{"formula": "gaseous GaMe(SiMe3)", "case": "name: methyl(trimethylsilyl)gallium", "xc": "binary-encounter-Bethe (BEB) theory on G0W0 levels//ωB97X-D3(BJ)", "remark": "this method missed its lab check", "peak total electron-impact ionization cross section [Å²]": 20.8}
{"formula": "HCl* → Cl* + H* on RhAl(110) (Al/Rh-terminated) with 6.9 Cl/nm² preadsorbed", "case": "1.01 nm² cell", "xc": "r²SCAN+rVV10//rev-vdW-DF2", "remark": "the same calculation in rev-vdW-DF2 missed its lab check on clean surfaces' barriers; an adsorbed state may be short-lived", "activation barrier from the adsorbed reactant [eV]": 0.30}